An ordered monolayer of the alcohol C8H18O (R-OH → RO* + H*, R = octyl, H* on a surface anion) on pristine GaN(101̄0) was studied in rev-vdW-DF2 (remark: this kind of calculation missed its lab check), where its most stable coverage by energy per molecule (among 2.43, 3.04 and 4.06) equals 3.04 molecules/nm². Within rev-vdW-DF2, an ordered monolayer of the phosphonic acid C12H11O3P (R-PO(OH)2 → RPO3H* + ½ H2, R = biphenyl-4-yl) on bare Ta(110) substrate (remark: this kind of calculation missed its lab check; at one density or more, a proton has passed between the heads, so the equation gives their average form) is found to have a most stable coverage by energy per molecule (among 3.72, 4.35 and 5.21) of 3.72 molecules/nm².